Computed values

Calculations on a neutral vacant Ni site (site 4 of 4) in Ti3CoNi4Si4 (Pm, no. 6) (24-atom cell, from the pure elements) with DFT-PBEsol yield a formation enthalpy of 2.55 eV.
Calculations on neutral In on the Ga site (site 2 of 2) in In4Ga3As7 (P1, no. 1) (28-atom cell, from the pure elements) with AM05 (remark: doubtful: it includes the strain energy of another functional's geometry) yield a formation enthalpy of 0.26 eV.
With PBE+D3(BJ), we obtain for a neutral P vacancy in zinc-blende InP (F-43m) (32-atom cell, In-rich) (remark: doubtful: it includes the strain energy of another functional's geometry) a formation enthalpy of 2.37 eV.
With DFT-PBE, we obtain for a neutral vacant O site in YZnAsO (P4/nmm, no. 129) (32-atom cell, from the pure elements) a formation enthalpy of 6.14 eV.
Calculations on a neutral vacant Ge site (next to 2 Ge, 1 Si and 1 Sn) in Sn3Ge4Si3 (P1, no. 1) (30-atom cell, from the pure elements) with PET-OMAD-S (machine-learned potential) (remark: doubtful: a label or description may not fit the structure that was computed) yield a formation enthalpy of 1.50 eV.
Calculations on a neutral vacant Pd site in cubic Laves phase SrPd2 (24-atom cell, Pd-rich) with DFT-PBE (remark: doubtful: it includes the strain energy of another functional's geometry) yield a formation enthalpy of 1.63 eV.
With r2SCAN+rVV10, we obtain for a neutral vacant Pt site (5-fold site) in MoPt2Si3 (Pmc2_1, no. 26) (24-atom cell, from the pure elements) (remark: doubtful: it includes the strain energy of another functional's geometry) a formation enthalpy of 2.73 eV.
With r2SCAN+D3(BJ), we obtain for neutral Se on the Te site (5-fold site) in Y4SeSTe4 (Imm2, no. 44) (30-atom cell, from the pure elements) (remark: doubtful: it includes the strain energy of another functional's geometry) a formation enthalpy of -0.46 eV.
Calculations on a neutral Zr vacancy (4-fold site) in Zr3GeO8 (I-42m) (24-atom cell, from the pure elements) with DFT-PBE (remark: doubtful: it includes the strain energy of another functional's geometry) yield a formation enthalpy of 16.02 eV.
Calculations on neutral Ag on the Cu site (next to 2 Ag, 4 Al and 6 Pt) in Pt5AgCu3Al3 (P2/m, no. 10) (24-atom cell, from the pure elements) with PET-MAD-S 1.6 (machine-learned potential) yield a formation enthalpy of 0.63 eV.
Calculations on a neutral vacant Al site (4-fold site) in BaAl4 (I4/mmm, no. 139) (25-atom cell, Ba-rich) with DFT-PBEsol yield a formation enthalpy of 0.96 eV.
Calculations on a neutral vacant Y site in YNbSi4 (Amm2, no. 38) (30-atom cell, from the pure elements) with DFT-PBEsol yield a formation enthalpy of 4.03 eV.
Calculations on a neutral vacant Li site (6-fold site) in α-lithium nitride (32-atom cell, N-rich) with DFT-PBEsol yield a formation enthalpy of 0.77 eV.
Calculations on neutral Ge on the Sn site in SnSi2Ge3 (P3m1, no. 156) (24-atom cell, from the pure elements) with LAK (remark: doubtful: it includes the strain energy of another functional's geometry) yield a formation enthalpy of -0.60 eV.
Calculations on a neutral Li interstitial in HfZrGeSnO8 (I-4, no. 82) (24-atom cell, from the pure elements) with DFT-PBE (remark: doubtful: it includes the strain energy of another functional's geometry) yield a formation enthalpy of 0.98 eV.
With DFT-PBEsol, we obtain for neutral Ga on the Au site in fluorite-type AuGa2 (24-atom cell, Ga-rich) a formation enthalpy of 0.00 eV.